Simulation summary

According to r²SCAN, Cd6S2Te3Se (No. 8) has a m_e* of 0.10 m0. At the r²SCAN level, SnGe3SSe3 (No. 160) (remark: doubtful: it relaxed to a cell whose proportions differ from the given one's by over 8%) shows a m_e* of 0.26 m0. According to GGA-PBEsol, Hf2SnSiO8 (No. 35) has a m_e* of 0.46 m0. According to r²SCAN, CaBi2S4 (C2/m) has a m_e* of 0.34 m0. According to SCAN+rVV10, Sr6ZrO8 (No. 225) has a m_e* of 0.53 m0. At the r2SCAN+rVV10 level, LiLuSeTe (P3m1) (remark: doubtful) shows a m_e* of 0.74 m0. At the r2SCAN+D3(BJ) level, BaSrV2O7 (No. 5) (remark: doubtful) shows a m_e* of 2.98 m0. According to SCAN+rVV10, ZrSnPtS4Se2 (No. 8) has a m_e* of 0.68 m0. According to GGA-PBEsol, LiHfPdIn (F-43m) has a m_e* of 0.85 m0. At the r²SCAN level, KInMo2O8 (No. 164) shows a m_e* of 2.76 m0. According to r2SCAN+D3(BJ)-ATM, Na3TaSe2S2 (Fmm2) has a m_e* of 1.09 m0. According to GGA-PBEsol, HgMg4S5 (I-4m2) has a m_e* of 0.25 m0. At the GGA-PBEsol level, Ba3Ca4O7 (Immm) shows a m_e* of 0.71 m0. According to r2SCAN+D3(BJ)-ATM+SOC, BiInS3 (No. 36) has a m_e* of 0.51 m0. At the GGA-PBEsol level, KTlS (No. 156) shows a m_e* of 0.28 m0. At the r²SCAN level, Na2CdGeS4 (No. 121) shows a m_e* of 0.52 m0.